DFT results

the gas-phase reaction CrO2(NMe2)2 → CrO2(NMe2) + NMe2 was studied in a collision-limit estimate on ωB97M(2)//PBE0-D3(BJ) (remark: not checked against measurements; far from the other functionals), where its maximum possible log10 k∞ at 200 °C, k∞ in s⁻¹ equals -11.5, its maximum possible log10 k∞ at 300 °C, k∞ in s⁻¹ equals -6.0 and its maximum possible log10 k∞ at 400 °C, k∞ in s⁻¹ equals -2.1.

An N atom (in a molecule with no bond to the surface; bonded to H and 2 C) of intact adsorbed imidazole on a-SiO$_2$ with OH coverage of 4.1 nm⁻² (coverage 0.69 × 10¹⁴ cm⁻²) was studied in PBEsol ΔSCF on r2SCAN+rVV10 geometries (remark: not checked against measurements; one small patch, and a learned potential made the glass; the surface is metastable, as it has a lower form), where its core-level N 1s binding-energy shift (relative to N bonded to H and 2 C in gaseous imidazole) equals -0.32 eV.